Calculated properties

SrInN in #129; rMS-RPBEl; density of states within about 0.2 eV of the Fermi level 0.169 states/eV per atom
ordered Mg0.375Cd0.375Zn0.25Se in #81, cadmium-site indium (In_Cd) (site 2 of 2), 1 in every 6 substituted; optB88-vdW (remark: doubtful: it includes the strain energy of another functional's geometry); substitution energy 0.85 eV